Computed values

[GW (G0W0 from r2SCAN)] NaAlAsH [P6₃mc], -1% uniaxial deformation along [112̄0]: theoretical bandgap = 3.14 eV
[GGA-PBEsol] Ca₂AuN [R3̄m] (remark: doubtful): hole eff. mass (directional harmonic avg.) = 2.065 m0
[WC] PtB2O4 [C2/c] (remark: doubtful: it includes the strain energy of another functional's geometry): ΔHf = -1.58 eV per atom
[GGA-PBEsol] La₄BiSbO₄ [Cmmm]: V/N = 22.5 Å³/atom
[HSE06] Pb₂SnI₆ [R3̄m]: theoretical Eg^dir = 2.644 eV
[LDA] NiCu₂Pt [P4/mmm]: theoretical bandgap = 0.00 eV
[GGA-PBEsol] LaYIrPd [F-43m]: ΔHf = -0.71 eV per atom
[r2SCAN+D3(BJ)] Sr2AsPS6 [R3]: bulk elastic modulus = 24 GPa
[PET-OMAD-S+D3(BJ) (machine-learned potential)] AlSCl [P3m1], +1% uniaxial deformation along [11̄00]: lowest q = 0 optical phonon frequency ν_opt (minus sign if imaginary) = 63.76 cm^-1
[HSE06] Zr2InAl [P4/mmm]: N(E) within ~0.2 eV of EF = 0.509 states/eV per atom, mean Fermi velocity ⟨vF⟩ = 5.190 10⁵ m/s, shear modulus (VRH average) = 58.38 GPa, Young's modulus (Voigt–Reuss–Hill average) = 147.3 GPa, single-crystal elastic constant C11 = 182.2 GPa, single-crystal elastic constant C12 = 67.87 GPa
[CHGNet 0.3.0 (machine-learned potential)] Cs₂LiMoF₆ [Fm3̄m]: lowest q = 0 optical phonon frequency ν_opt (minus sign if imaginary) = 61.81 cm^-1
[LDA] ordered Si₀.₅Ge₀.₂₅Sn₀.₂₅ [Cm]: V/N = 18.9 Å³/atom
[MEAM (force field)] CSi₃ [P6̄m2], +2.25% biaxial (0001) strain at constant perpendicular cell length (remark: without LO-TO splitting): ω_max(Γ) = 834 cm^-1
[SCAN0] InGaAlAs3 [P3m1], -1.5% uniaxial strain along [0001]: theoretical Eg^dir = 1.863 eV
[r2SCAN+rVV10] Zr₄VCr₃Ge₄ [C2/m] (remark: doubtful: the cells may be in different spin or electronic states, so their differences needn't come from the stated change): N(E) within ~0.4 eV of EF = 0.569 states/eV per atom
[GGA-PBEsol] Ta₅W [P4/mmm]: V/N = 17.3 Å³/atom
[r2SCAN+rVV10] Pt₂Ni₄AlGe₅ [I4/mmm]: N(E) within ~0.4 eV of EF = 0.397 states/eV per atom
[r2SCAN-L] RuTiAl [I4mm]: theoretical bandgap = 0.00 eV
[HSEsol] Rb₂HfCl₂I₄ [C2/m] (remark: without LO-TO splitting): ω_max(Γ) = 298 cm^-1
[GGA-PBEsol] AgLi₂LaP₂ [P3̄m1], +3% uniaxial deformation along [0001]: strain energy = 5.740 meV/atom, σ (uniaxial, tension positive) = 3.482 GPa
[rigid-ion Morse (force field)] Ti₃SnO₈ [Immm]: V/N = 10.8 Å³/atom
[SOGGA11] Co2Pt [P-3m1]: V/N = 13.0 Å³/atom
[r²SCAN] CaZrBi₂ [R3̄m], +1.2% uniaxial deformation along [11̄00] (remark: without LO-TO splitting): ω_max(Γ) = 180 cm^-1
[mTASK] NaTlFe₂Se₄ [C2], keeping the NaTlFe₂S₄ lattice: theoretical bandgap = 0.93 eV